Simulation summary

ωB97M-V//ωB97X-D3(BJ) gives the gas-phase dissociative ionization e⁻ + HfF4(PMe3) → HfF4 + PMe3⁺ + 2 e⁻ (remark: not checked against measurements) an Eth (thermochemical, 0 K) of 8.69 eV.
r2SCAN+rVV10 gives the ligand transfer F* + Si(CH3)4 → CH3* + SiF(CH3)3, which hands CH3 to a top Sr atom (originally bonded to 7 F) on SrF2 (111) surface (1.29 nm^2 surface supercell) a product-state length of the new C-Sr bond of 2.85 Å.
r2SCAN+rVV10 predicts that polar orthorhombic (Pca21) HfO2 with Al on 6.25% of the cation sites and Ta on 6.25% of the cation sites (Hf28Al2Ta2O64 SQS (one configuration), (001) film, in-plane strain 0% biaxial, single domain, long axis labelled 1, polarization axis labelled 3 with its sense taken from the fluorite parent) (remark: not checked against measurements) has an effective piezoelectric coefficient d33,f of a clamped film along the film normal of -3.77 pm/V.
rev-vdW-DF2 predicts that the CHCHC/TiSi(210) adsorption system (Si-terminated surface, crystal axes chosen so that b < c < a) (remark: this method missed its lab check) has an energy of formation from CH4(g) and H2(g) of 3.32 eV.
LAK on r2SCAN geometries gives an O atom (bonded to 1 In and 2 Ga; 3.46 Å from the defect) at an O vacancy holding one H (charge +1; as H on metal; the missing O was bonded to 1 In and 3 Ga; nearest metals Ga at 2.1 Å, Ga at 2.1 Å, In at 2.2 Å, Ga at 2.4 Å and Ga at 3.2 Å) in amorphous indium gallium oxide with an atomic In:Ga ratio of 1:2 (remark: such values missed their lab check; a learned potential made the glass) a ¹⁷O quadrupole coupling constant (C_Q) of 5.11 MHz.
optB88-vdW on rev-vdW-DF2 geometries predicts that an ordered monolayer of the thiol C11H24S (R-SH → RS* + ½ H2, R = undecyl) on bare TiN(100) (3.74 molecules per nm², 1 per cell) (remark: not checked against measurements; noisy by about 0.05 eV) has a bare-surface work function Φ0 of 3.20 eV.
r2SCAN ΔSCF gives an In atom (with a share of the trapped electrons; neighbours O at 2.08, 2.09, 2.27 and 2.31 Å; nearest metal In at 2.83 Å; 2.79 Å from the defect) at interstitial H (charge -1; as a hydroxyl; nearest metals In at 2.6 Å, In at 2.7 Å, In at 2.8 Å, In at 2.8 Å and In at 3.1 Å) in amorphous In2O3 (remark: not checked against measurements; a learned potential made the glass; it may ionize in a larger cell; metals trap two of the electrons, and in HSE06 such forms are almost never as stable as charge +1; includes a lasting rearrangement of the glass; without the cell's charged background, about 0.2 eV higher per unit of positive charge) a core-electron binding energy shift ΔCEBE of In 3d from the In mean in the defect-free film of -0.26 eV.
ωB97M-V/C-PCM//B3LYP-D4 predicts that Si–Si bond cleavage in the silicon cluster model SiH2(SiH3)-SiH3 by HF and acetic acid in aqueous solution (1 M pre-complexed etchant, +3 explicit H2O, associative route) (remark: this method missed its lab check; in ωB97M-V/SMD it lies below a neighboring minimum, so is no barrier from that side) has a Gibbs free energy of the first transition state (Si-F bond formation and 3 H transfers) relative to the separated reactants at 25 °C of 97.5 kJ mol⁻¹.
transition-state theory on RPBE with PBEsol's prefactor gives the isolated Ru adatom on Pt(111) at an A step (square microfacet) (remark: the same calculation in r2SCAN+rVV10 missed its lab check on barriers; the adatom is metastable, as it's lower once it enters or rearranges the surface) a per-path rate constant for adatom hopping on the terrace at 25 °C of 2e+09 s⁻¹, a per-path rate constant for adatom hopping on the terrace at 100 °C of 8.7e+09 s⁻¹, a per-path rate constant for adatom hopping on the terrace at 250 °C of 4.6e+10 s⁻¹ and a per-path rate constant for adatom hopping on the terrace at 400 °C of 1.2e+11 s⁻¹.
r2SCAN+rVV10 predicts that β-Si3N4(0001) terminated by 6.0 OH and 6.0 NH per nm², after substitution of 2.0 OH per nm² by Cl (1.50 nm^2 surface supercell) (remark: the starting surface has a lower form) has a back bonds broken per computational cell of 0.0.
r2SCAN-D4/SMD//B3LYP-D4 with no outer waters predicts that the aqueous half-reaction [MoOF5]²⁻ + H⁺ + e⁻ ⇌ [MoF5(OH)]²⁻ (remark: the same calculation in ωB97M-V/SMD missed its lab check; the method's mean absolute error on like measurements is 0.26 V) has a standard half-cell reduction potential versus SHE of -0.61 V.
r2SCAN meta-GGA predicts that an O atom (bonded to 4 Zn; 3.46 Å from the defect) at an O vacancy (charge +2; the missing O was bonded to 1 In and 3 Zn; nearest metals Zn at 1.7 Å, In at 2.0 Å, Zn at 2.6 Å, Zn at 3.1 Å and Zn at 3.2 Å) in amorphous indium zinc oxide with an atomic In:Zn ratio of 1:3 (remark: such values missed their lab check; a learned potential made the glass) has a ¹⁷O quadrupole coupling constant (C_Q) of 1.53 MHz and an EFG tensor asymmetry of 0.88.
HSE06 ΔSCF on r2SCAN+rVV10 geometries predicts that an O atom (in HMgO; bonded to H and Mg, and to Zn of the surface) of the adsorbed product of the step O-Mg(C5H5)* + H2O → O-Mg(OH)* + CpH (earlier: MgCp2 binds at O-H and loses Cp as CpH) on amorphous InGaZnO4 surface with OH at an areal density of 6.9 nm⁻² (coverage = 0.86/nm2) (remark: its lab check passed, but had no case like this; one small patch, and a learned potential made the glass; the surface is metastable, as it has a lower form; the product may have lower forms) has a binding energy Eb of the oxygen 1s level with respect to the vacuum level of the surface without adsorbates (calibrated to one measured line) of 536.09 eV and an O 1s chemical shift referenced to the substrate's own O 1s line of 1.55 eV.
HSE06 hybrid DFT gives anion-substituted WZ ZnO ([S] = 4.17% of anions) (no external stress, supercell composition Zn48O46S2, one polar domain) (remark: not checked against measurements) an elastic modulus C11 of 206 GPa, an elastic modulus C12 of 116 GPa, an elastic modulus C13 of 101 GPa, an elastic modulus C33 of 215 GPa and an elastic modulus C44 of 42 GPa.
RPBE ΔSCF on r2SCAN+rVV10 geometries predicts that a Cl atom (in Cl3Hf; bonded to Hf) of reacted HfCl4 (split into Cl3Hf (on Mo and O) and Cl (on Mo)) on Mo(110)-(2×1)-O (θ = 1/2, 3-fold hollow sites) (coverage = 0.89/nm2) (remark: not checked against measurements; other products may be lower) has a Cl 2p3/2 binding energy plus the adsorbate-free surface's work function minus the 2p3/2 binding energy of Cl bonded to Hf in gaseous HfCl4 of -1.95 eV.
r2SCAN + T-matrix and Boltzmann transport gives a F-on-P substitution in zinc-blende InP (space group F-43m) (+2 charge state, F displaced from the lattice site on relaxation, without phonon–carrier scattering) (remark: this method missed its lab check on dopants that give free carriers; the defect's scattering is probably a little low; rough, as a distortion around the defect is nearly unstable) a lattice heat conductivity for 1 × 10¹⁷ defects per cubic centimetre at 300 K of 61.5 W/(m·K), a κph (T = 300 K, n_def = 1 × 10¹⁸ cm⁻³) of 51.0 W/(m·K), a lattice thermal conductivity at 300 K for a defect concentration of 1 × 10¹⁹ cm⁻³ of 31.7 W/(m·K) and a lattice thermal conductivity at 300 K for a defect concentration of 1 × 10²⁰ cm⁻³ of 13.6 W/(m·K).
r2SCAN+rVV10 with HSE06 band edges predicts that a W interstitial in hexagonal CdSe (remark: a lower state may be missing; an unsure finite-size correction; such peaks were too low in GaN) has an emission maximum assuming radiative hole capture by a center of charge +2 of 0.64 eV.
r2SCAN meta-GGA predicts that a primary knock-on silicon atom in ordered Si0.5Ge0.5 (space group F-43m) (144-atom simulation box at 0 K, individual trajectory at recoil energy 22.6 eV, 4 bonded Ge neighbours, impulse along [1 1 0.17] at 28° to the direction towards one of them, Si atom 3.9 Å forward along the recoil axis and 0.5 Å off it) (remark: not checked against measurements) has an excess potential energy ΔE_pot over the pristine lattice at the trajectory's highest-energy snapshot of 17.65 eV.
rev-vdW-DF2 gives Al(CH3)2ClI* → Al(CH3)2Cl* + I* on the Al-terminated θ-CuAl2(001) surface (remark: this method puts whole depositions too far uphill) a reaction energy E_rxn, non-interacting separate adsorbates of -0.13 eV.
transition-state theory on ωB97M(2)//ωB97M-V predicts that the gas-phase reaction BH2(NMe2) → BH3 + MeN=CH2 (remark: not checked against measurements; the saddle lies below the separated products) has a log10 k_uni (s⁻¹) in the high-pressure limit at 200 °C of -12.3, a log10 k_uni (s⁻¹) in the high-pressure limit at 300 °C of -7.7 and a log10 k_uni (s⁻¹) in the high-pressure limit at 400 °C of -4.5.
r2SCAN (VASP) gives substitutional Si on the P sublattice at an anti-phase boundary on (110) in GaP (space group F-43m) (laterally shifted from the ideal geometry, q = -1, referenced to the corresponding bulk site) (remark: not checked against measurements; the reference site may not be converged) a segregation energy at a site with 1 phosphorus and 3 gallium neighbours, 1.0 Å from the fault centre of -0.522 eV, a site energy at 2.9 Å from the fault center with 4 Ga neighbors of 0.075 eV, a site energy at 4.8 Å from the fault center with 4 Ga neighbors of -0.023 eV and a site energy at 6.8 Å from the fault center with 4 Ga neighbors of 0.050 eV.
ωB97M-V//ωB97X-D3(BJ) predicts that gaseous CF3CO⁻ (anion of: trifluoroacetyl radical) has a multiplicity of the most stable spin state of 1.
B2GP-PLYP-D3(BJ)//ωB97X-D3(BJ) predicts that gaseous Hf(OMe)4 (name: tetramethoxohafnium) (remark: not checked against measurements) has a vertical IE of 9.45 eV and an adiabatic IP of 9.17 eV.
r2SCAN meta-GGA predicts that W_i migration in hafnon (HfSiO4) (path: the lowest for long-range travel along one line, charge +2) (remark: the supercell may bias an open shell's anisotropy; not checked against measurements) has a migration barrier at a hydrostatic volumetric strain of -1.5% of 1.169 eV, a migration barrier at a hydrostatic volumetric strain of +1.5% of 1.020 eV, an Em at -2% biaxial (001) in-plane strain of 1.383 eV, an Em at +2% biaxial (001) in-plane strain of 0.768 eV, a migration energy at -1% strain under uniaxial stress along [100], most favorable orientation of 1.227 eV and a migration energy at +1% strain under uniaxial stress along [100], most favorable orientation of 1.073 eV.